{"compound": "pristine rutile TiO2(110)", "system": "C atom (in C3H9Si; bonded to 3 H and Si; C-Si 1.86 Å; one of 2 alike) of the adsorbed product of the step SiMe3(NMe2) → SiMe3* + NMe2*, coverage 0.87 per nm²", "method": "HSE06 ΔSCF on r2SCAN+rVV10 geometries", "remark": "its lab check passed, but had no case like this; the product may have lower forms", "C 1s binding energy (referenced to the vacuum level of the adsorbate-free surface, calibrated to one measured line) [eV]": 289.57}